regular As-As bond with added NH near the interface of Al2O3 on As-terminated GaAs(001), 1.0 Å into the GaAs from interface 1, the upper As-terminated (001) face of GaAs against Al2O3
functional: TASK
remark: one site in one model; shallow levels aren't counted; a lower structure may be missing; the passivant doesn't stay bonded at the defect; includes a wider rearrangement of the stack
stable charge with the Fermi level at the VBM of GaAs: -1 e
stable charge with the Fermi level at the CBM of GaAs: -2 e

H interstitial near the interface of pseudomorphic In0.5Ga0.5P with GaAs(001), 7.1 Å into the GaAs from interface 1, bonded to 1 As + 1 Ga at charge +1, bonded to 1 Ga at charge -1
functional: TASK
remark: one site in one model; shallow levels aren't counted
stable charge with the Fermi level at the VBM of GaAs: 1 e
stable charge with the Fermi level at the CBM of GaAs: -1 e